polar o-Hf₀.₂₅Zr₀.₇₅O₂ with 3.12% of the cations replaced by Ge, fully relaxed (zero stress), one Zr₂₄Hf₇GeO₆₄ SQS realization, single ferroelectric domain, Voigt axes 1 ∥ long lattice vector and 3 ∥ P counted from fluorite by r²SCAN (remark: not checked against measurements) -> piezoelectric modulus e33 -1.54 C/m², piezoelectric modulus e31 -2.21 C/m², piezoelectric modulus e32 -1.82 C/m², piezoelectric modulus e15 -0.39 C/m², piezoelectric modulus e24 0.80 C/m²
ZrO₂ (polar orthorhombic, Pca2_1) co-doped with Gd on 6.25% and Si on 3.12% of cation sites, with charge-compensating vacancies on 1.56% of the O sublattice, fully relaxed (zero stress), one Zr₂₉Gd₂SiO₆₃ SQS realization, single ferroelectric domain, Voigt axes 1 ∥ long lattice vector and 3 ∥ P counted from fluorite by GGA-PBEsol (remark: not checked against measurements; functionals disagree widely) -> piezoelectric modulus e33 -0.60 C/m²
wurtzite AlN co-doped with Mg (4.17% of cation sites) and Hf (4.17% of cation sites), fully relaxed, single Al₄₄Mg₂Hf₂N₄₈ SQS, single domain by DFT-LDA (remark: not checked against measurements) -> piezoelectric modulus e33 1.85 C/m², piezoelectric modulus e31 -0.69 C/m², piezoelectric modulus e15 -0.35 C/m², clamped-film piezoelectric coefficient e31,f -1.36 C/m²
polar orthorhombic (Pca21) HfO2 with Y on 6.25% of the cation sites and Nb on 6.25% of the cation sites, (001) film at +2% biaxial strain, one quasi-random Hf28Y2Nb2O64 cell, single domain, axis 1 the long one and 3 along the polarization as counted from fluorite by DFT-LDA (remark: not checked against measurements) -> piezoelectric modulus e33 -2.11 C/m², piezoelectric modulus e31 -2.43 C/m², piezoelectric modulus e32 -1.69 C/m², piezoelectric modulus e15 -0.46 C/m², piezoelectric modulus e24 0.58 C/m²
wurtzite GaN containing 16.7 at.% indium relative to total cations, single-domain (0001) epitaxial film, +1% biaxial strain, alloy modeled by one Ga₄₀In₈N₄₈ SQS by DFT-LDA (remark: not checked against measurements) -> piezoelectric modulus e33 1.02 C/m², piezoelectric modulus e31 -0.41 C/m², piezoelectric modulus e15 -0.30 C/m², clamped-film piezoelectric coefficient e31,f -0.69 C/m²
wurtzite AlN containing 16.7 at.% indium relative to total cations, single-domain (0001) epitaxial film, -3% biaxial strain, alloy modeled by one Al₄₀In₈N₄₈ SQS by DFT-LDA (remark: not checked against measurements) -> piezoelectric modulus e33 0.99 C/m², piezoelectric modulus e31 -0.81 C/m², piezoelectric modulus e15 -0.60 C/m², clamped-film piezoelectric coefficient e31,f -1.08 C/m²
ferroelectric Pca21-phase Hf₀.₅Zr₀.₅O₂ with uncompensated V_O (3.12% of O sites), (001)-oriented film, ε = +2% (biaxial), one Hf₁₆Zr₁₆O₆₂ special quasirandom structure, monodomain, x1 along the long cell axis, x3 along P referenced to fluorite by GGA-PBEsol (remark: not checked against measurements) -> piezoelectric modulus e33 -2.36 C/m², piezoelectric modulus e31 -2.39 C/m², piezoelectric modulus e32 -1.81 C/m², piezoelectric modulus e15 -0.48 C/m², piezoelectric modulus e24 0.55 C/m²
wurtzite GaN containing 16.7 at.% neodymium relative to total cations, fully relaxed, single Ga₄₀Nd₈N₄₈ SQS, single domain by HSE (remark: not checked against measurements) -> piezoelectric modulus e33 1.04 C/m², piezoelectric modulus e31 -0.53 C/m², piezoelectric modulus e15 -0.37 C/m², clamped-film piezoelectric coefficient e31,f -0.91 C/m²
Pca2₁ Hf₀.₅Zr₀.₅O₂ with 12.5% Cr on cation sites, compensated by vacancies on 3.12% of O sites, fully relaxed (zero stress), one Hf₁₄Zr₁₄Cr₄O₆₂ SQS realization, single ferroelectric domain, Voigt axes 1 ∥ long lattice vector and 3 ∥ P counted from fluorite by r²SCAN (remark: not checked against measurements) -> piezoelectric modulus e33 -2.04 C/m², piezoelectric modulus e31 -1.65 C/m², piezoelectric modulus e32 -1.44 C/m², piezoelectric modulus e15 -0.23 C/m², piezoelectric modulus e24 0.49 C/m²
polar orthorhombic (Pca21) HfO2 with Sc on 18.8% of the cation sites and compensating vacancies on 4.69% of the O sites, stress-free, one quasi-random Hf26Sc6O61 cell, single domain, axis 1 the long one and 3 along the polarization as counted from fluorite by HSE (remark: not checked against measurements; the polar phase is strongly distorted; a more distorted form of the stress-free polar phase is lower; functionals disagree widely) -> piezoelectric modulus e33 0.26 C/m²
ZrO₂ (polar orthorhombic, Pca2_1) co-doped with La on 6.25% and Gd on 6.25% of cation sites, with charge-compensating vacancies on 3.12% of the O sublattice, fully relaxed (zero stress), one Zr₂₈La₂Gd₂O₆₂ SQS realization, single ferroelectric domain, Voigt axes 1 ∥ long lattice vector and 3 ∥ P counted from fluorite by HSE (remark: not checked against measurements; the polar phase is strongly distorted; functionals disagree widely) -> piezoelectric modulus e33 -0.09 C/m²
Pca2₁ Hf₀.₅Zr₀.₅O₂ with 6.25% Yb on cation sites, compensated by vacancies on 1.56% of O sites, fully relaxed (zero stress), one Hf₁₅Zr₁₅Yb₂O₆₃ SQS realization, single ferroelectric domain, Voigt axes 1 ∥ long lattice vector and 3 ∥ P counted from fluorite by r2SCAN+rVV10 (remark: not checked against measurements) -> piezoelectric modulus e33 -1.37 C/m², piezoelectric modulus e31 -1.25 C/m², piezoelectric modulus e32 -1.53 C/m², piezoelectric modulus e15 -0.17 C/m², piezoelectric modulus e24 0.66 C/m²
wurtzite GaN co-doped with Mg (33.3% of cation sites) and Nb (16.7% of cation sites), fully relaxed, single Ga₂₄Mg₁₆Nb₈N₄₈ SQS, single domain by DFT-LDA (remark: not checked against measurements) -> piezoelectric modulus e33 2.02 C/m², piezoelectric modulus e31 -0.47 C/m², piezoelectric modulus e15 -0.23 C/m², clamped-film piezoelectric coefficient e31,f -1.58 C/m²
wurtzite GaN with Ca on 12.5% of the cation sites and Si on 12.5% of the cation sites, stress-free, one quasi-random Ga36Ca6Si6N48 cell, single domain by GGA-PBEsol (remark: not checked against measurements) -> piezoelectric modulus e33 0.85 C/m², piezoelectric modulus e31 -0.36 C/m², piezoelectric modulus e15 -0.32 C/m², clamped-film piezoelectric coefficient e31,f -0.64 C/m²
wurtzite Ga0.75Sc0.25N with La on 8.33% of the cation sites, stress-free, one quasi-random Ga32Sc12La4N48 cell, single domain by HSE (remark: not checked against measurements) -> piezoelectric modulus e33 1.76 C/m², piezoelectric modulus e31 -0.51 C/m², piezoelectric modulus e15 -0.34 C/m², clamped-film piezoelectric coefficient e31,f -1.37 C/m²
cation-codoped polar orthorhombic ZrO₂ containing La (6.25% of cation sites) and Mo (3.12% of cation sites), fully relaxed (zero stress), one Zr₂₉La₂MoO₆₄ SQS realization, single ferroelectric domain, Voigt axes 1 ∥ long lattice vector and 3 ∥ P counted from fluorite by r²SCAN (remark: not checked against measurements) -> piezoelectric modulus e33 -1.71 C/m², piezoelectric modulus e31 -2.49 C/m², piezoelectric modulus e32 -2.03 C/m², piezoelectric modulus e15 -0.42 C/m², piezoelectric modulus e24 0.64 C/m²
wurtzite AlN containing 27.1 at.% scandium relative to total cations, single-domain (0001) epitaxial film, 0% biaxial strain, alloy modeled by one Al₃₅Sc₁₃N₄₈ SQS by DFT-LDA (remark: not checked against measurements) -> piezoelectric modulus e33 2.50 C/m², piezoelectric modulus e31 -0.79 C/m², piezoelectric modulus e15 -0.29 C/m², clamped-film piezoelectric coefficient e31,f -2.34 C/m²
wurtzite Al0.75Sc0.25N with Be on 2.08% of the cation sites and O on 2.08% of the anion sites, stress-free, one quasi-random Al35Sc12BeN47O cell, single domain by DFT-LDA (remark: not checked against measurements) -> piezoelectric modulus e33 2.52 C/m², piezoelectric modulus e31 -0.76 C/m², piezoelectric modulus e15 -0.27 C/m², clamped-film piezoelectric coefficient e31,f -2.27 C/m²
Pca2₁ HfO₂ with 6.25% Fe on cation sites, compensated by vacancies on 1.56% of O sites, fully relaxed (zero stress), one Hf₃₀Fe₂O₆₃ SQS realization, single ferroelectric domain, Voigt axes 1 ∥ long lattice vector and 3 ∥ P counted from fluorite by HSE (remark: not checked against measurements) -> piezoelectric modulus e33 -1.52 C/m², piezoelectric modulus e31 -2.34 C/m², piezoelectric modulus e32 -1.63 C/m², piezoelectric modulus e15 -0.37 C/m², piezoelectric modulus e24 0.50 C/m²
wurtzite Al₀.₈₃Sc₀.₁₇N containing 16.7 at.% indium relative to total cations, fully relaxed, single Al₃₂Sc₈In₈N₄₈ SQS, single domain by r²SCAN (remark: not checked against measurements) -> piezoelectric modulus e33 1.65 C/m², piezoelectric modulus e31 -0.62 C/m², piezoelectric modulus e15 -0.32 C/m², clamped-film piezoelectric coefficient e31,f -1.30 C/m²
Hf₀.₅Zr₀.₅O₂ (polar orthorhombic, Pca2_1) co-doped with Al on 3.12% and Ga on 3.12% of cation sites, with charge-compensating vacancies on 1.56% of the O sublattice, fully relaxed (zero stress), one Hf₁₅Zr₁₅AlGaO₆₃ SQS realization, single ferroelectric domain, Voigt axes 1 ∥ long lattice vector and 3 ∥ P counted from fluorite by r2SCAN+rVV10 (remark: not checked against measurements) -> piezoelectric modulus e33 -1.42 C/m², piezoelectric modulus e31 -1.75 C/m², piezoelectric modulus e32 -1.66 C/m², piezoelectric modulus e15 -0.30 C/m², piezoelectric modulus e24 0.97 C/m²
Pca2₁ HfO₂ with 6.25% Eu on cation sites, compensated by vacancies on 1.56% of O sites, fully relaxed (zero stress), one Hf₃₀Eu₂O₆₃ SQS realization, single ferroelectric domain, Voigt axes 1 ∥ long lattice vector and 3 ∥ P counted from fluorite by DFT-LDA (remark: not checked against measurements) -> piezoelectric modulus e33 -1.50 C/m², piezoelectric modulus e31 -1.10 C/m², piezoelectric modulus e32 -1.38 C/m², piezoelectric modulus e15 -0.12 C/m², piezoelectric modulus e24 0.68 C/m²
polar orthorhombic (Pca21) HfO2 with In on 6.25% of the cation sites and Nb on 6.25% of the cation sites, stress-free, one quasi-random Hf28In2Nb2O64 cell, single domain, axis 1 the long one and 3 along the polarization as counted from fluorite by HSE (remark: not checked against measurements) -> piezoelectric modulus e33 -1.38 C/m², piezoelectric modulus e31 -2.35 C/m², piezoelectric modulus e32 -1.51 C/m², piezoelectric modulus e15 -0.37 C/m², piezoelectric modulus e24 0.57 C/m²
polar o-Hf₀.₅Zr₀.₅O₂ with 6.25% of the cations replaced by Ti, (111)-oriented film, ε = +2% (biaxial), one Hf₁₅Zr₁₅Ti₂O₆₄ special quasirandom structure, monodomain, x1 along the long cell axis, x3 along P referenced to fluorite by DFT-LDA (remark: not checked against measurements) -> piezoelectric modulus e33 -1.96 C/m², piezoelectric modulus e31 -2.87 C/m², piezoelectric modulus e32 -2.23 C/m², piezoelectric modulus e15 -0.54 C/m², piezoelectric modulus e24 0.70 C/m²
wurtzite AlN with 2.08% of the anions replaced by P, no external stress, supercell composition Al₄₈PN₄₇, one polar domain by DFT-LDA (remark: not checked against measurements) -> piezoelectric modulus e33 1.64 C/m², piezoelectric modulus e31 -0.64 C/m², piezoelectric modulus e15 -0.36 C/m², clamped-film piezoelectric coefficient e31,f -1.15 C/m²
wurtzite Al₀.₇₅Sc₀.₂₅N containing 8.33 at.% lanthanum relative to total cations, single-domain (0001) epitaxial film, -3% biaxial strain, alloy modeled by one Al₃₂Sc₁₂La₄N₄₈ SQS by DFT-LDA (remark: not checked against measurements) -> piezoelectric modulus e33 1.96 C/m², piezoelectric modulus e31 -0.77 C/m², piezoelectric modulus e15 -0.73 C/m², clamped-film piezoelectric coefficient e31,f -1.70 C/m²
polar orthorhombic (Pca21) Hf0.5Zr0.5O2 with Ca on 3.12% of the cation sites and compensating vacancies on 1.56% of the O sites, (001) film at 0% biaxial strain, one quasi-random Zr16Hf15CaO63 cell, single domain, axis 1 the long one and 3 along the polarization as counted from fluorite by DFT-LDA (remark: not checked against measurements) -> piezoelectric modulus e33 -1.48 C/m², piezoelectric modulus e31 -0.88 C/m², piezoelectric modulus e32 -1.50 C/m², piezoelectric modulus e15 -0.11 C/m², piezoelectric modulus e24 0.71 C/m²
wurtzite AlN containing 8.33 at.% yttrium relative to total cations, single-domain (0001) epitaxial film, +1% biaxial strain, alloy modeled by one Al₄₄Y₄N₄₈ SQS by GGA-PBEsol (remark: not checked against measurements) -> piezoelectric modulus e33 2.02 C/m², piezoelectric modulus e31 -0.65 C/m², piezoelectric modulus e15 -0.29 C/m², clamped-film piezoelectric coefficient e31,f -1.46 C/m²
wurtzite Al₀.₆₇Sc₀.₃₃N containing 8.33 at.% lanthanum relative to total cations, single-domain (0001) epitaxial film, -1% biaxial strain, alloy modeled by one Al₂₈Sc₁₆La₄N₄₈ SQS by r2SCAN+rVV10 (remark: not checked against measurements) -> piezoelectric modulus e33 2.17 C/m², piezoelectric modulus e31 -0.64 C/m², piezoelectric modulus e15 -0.52 C/m², clamped-film piezoelectric coefficient e31,f -1.79 C/m²
HfO₂ (polar orthorhombic, Pca2_1) co-doped with Al on 12.5% and Ge on 6.25% of cation sites, with charge-compensating vacancies on 3.12% of the O sublattice, fully relaxed (zero stress), one Hf₂₆Al₄Ge₂O₆₂ SQS realization, single ferroelectric domain, Voigt axes 1 ∥ long lattice vector and 3 ∥ P counted from fluorite by HSE (remark: not checked against measurements; the polar phase is strongly distorted) -> piezoelectric modulus e33 -1.05 C/m², piezoelectric modulus e31 -1.55 C/m², piezoelectric modulus e32 -1.10 C/m², piezoelectric modulus e15 -0.47 C/m², piezoelectric modulus e24 0.18 C/m²
wurtzite GaN co-doped with Ca (16.7% of cation sites) and Ti (16.7% of cation sites), single-domain (0001) epitaxial film, -2% biaxial strain, alloy modeled by one Ga₃₂Ca₈Ti₈N₄₈ SQS by r2SCAN+rVV10 (remark: not checked against measurements) -> piezoelectric modulus e33 0.76 C/m², piezoelectric modulus e31 -0.62 C/m², piezoelectric modulus e15 -0.41 C/m², clamped-film piezoelectric coefficient e31,f -0.95 C/m²
wurtzite AlN with Zn on 25% of the cation sites and Hf on 25% of the cation sites, stress-free, one quasi-random Al24Zn12Hf12N48 cell, single domain by r²SCAN (remark: not checked against measurements) -> piezoelectric modulus e33 2.80 C/m², piezoelectric modulus e31 -0.55 C/m², piezoelectric modulus e15 -0.26 C/m², clamped-film piezoelectric coefficient e31,f -2.29 C/m²